Calculated properties

A surface Hf atom (bonded to 3 O, 4 F and H; 2.2 Å below the adsorbate-free surface's top heavy atom) beside intact adsorbed trisilylamine on fluorinated (-111) surface of monoclinic HfO2 with 18.3 F atoms per nm² (θ = 0.76 nm⁻²) was studied in r²SCAN on r²SCAN+rVV10 geometries (remark: the surface is metastable, as it has a lower form; a bond of the surface opens), where its Bader charge of Hf (ground state) equals 2.68 e.